Computed values

HSE06 ΔSCF on r2SCAN+rVV10 geometries predicts that a surface Zn atom (bonded to 4 O; 1.9 Å below the adsorbate-free surface's top heavy atom) beside reacted TaCl5 (split into Cl4Ta (on In and O) and Cl (on Ga)) on amorphous InGaZnO4 with 6.9 OH per nm² (coverage 0.86 per nm²) (remark: its lab check passed, but had no case like this; one small patch, and a learned potential made the glass; the surface is metastable, as it has a lower form; other products may be lower) has a Zn 2p3/2 chemical shift referenced to the substrate's own Zn 2p3/2 line of 0.35 eV.
r2SCAN ΔSCF on r2SCAN+rVV10 geometries predicts that a surface Zn atom (bonded to 4 O; 1.3 Å below the adsorbate-free surface's top heavy atom; one of 3 alike) beside the adsorbed product of the step O-ZnEt* + O3 → O-Zn(CH2CH2-OOOH)* (earlier: ZnEt2 binds at O-H and loses Et as C2H6) on hydroxylated (0001) surface of wurtzite ZnO with 5.6 bridging OH groups per nm² (coverage 0.92 × 10¹⁴ cm⁻²) (remark: its lab check passed, but had no case like this; the slab has an unscreened polarization field; the slab's own field lowers the top's lines by roughly 0.2 eV against the substrate's; the product may have lower forms) has a Zn 2p3/2 chemical shift referenced to the substrate's own Zn 2p3/2 line of 0.32 eV and a Zn 2p3/2 initial-state shift vs. the substrate line of 0.22 eV.
r2SCAN ΔSCF on r2SCAN+rVV10 geometries gives a Zn atom (bonded to 2 C, and to O of the surface) of intact adsorbed ZnMe2 on hydroxylated α-Al2O3(0001), with 15.3 bridging OH per nm² (coverage 0.73 per nm²) (remark: not checked against measurements) a core-level Zn 2p3/2 binding-energy shift (relative to Zn bonded to 2 C in gaseous ZnMe2) of -2.46 eV, an initial-state part of the Zn 2p3/2 shift (relative to Zn bonded to 2 C in gaseous ZnMe2) of -1.48 eV and a final-state (screening) part of the Zn 2p3/2 shift (relative to Zn bonded to 2 C in gaseous ZnMe2) of -0.98 eV.
PBEsol ΔSCF on r2SCAN+rVV10 geometries predicts that a Zn atom (bonded to 2 C, and to N of the surface) of intact adsorbed ZnEt2 on β-Si3N4(0001) with 6.0 NH2 and 6.0 NH per nm² (coverage 0.67 per nm²) (remark: not checked against measurements) has a core-level Zn 2p3/2 binding-energy shift (relative to Zn bonded to 2 C in gaseous ZnEt2) of -3.05 eV.
PBEsol ΔSCF on r2SCAN+rVV10 geometries predicts that a Zn atom (in C2H5Zn; bonded to C, and to 3 Mo of the surface) of reacted ZnEt2 (split into C2H5Zn (on Mo) and C2H5 (on Mo)) on Mo(110) slab with a p(2×1) array of O adatoms in threefold-coordinated hollows (½ monolayer) (coverage 0.89 × 10¹⁴ cm⁻²) (remark: not checked against measurements; other products may be lower) has a core-level Zn 2p3/2 binding-energy shift (relative to Zn bonded to 2 C in gaseous ZnEt2, after adding the adsorbate-free surface's work function) of -1.85 eV.
PBEsol ΔSCF on r2SCAN+rVV10 geometries predicts that a Zn atom (bonded to 3 Ru of the surface) of the adsorbed product of the step ZnEt* → Zn* + Et* (earlier: ZnEt2 dissociates at its bond to Et) on clean Ru(0001) surface (coverage 0.99 × 10¹⁴ cm⁻²) (remark: not checked against measurements; the product may have lower forms) has a core-level Zn 2p3/2 binding-energy shift (relative to Zn bonded to 2 C in gaseous ZnEt2, after adding the adsorbate-free surface's work function) of -1.97 eV.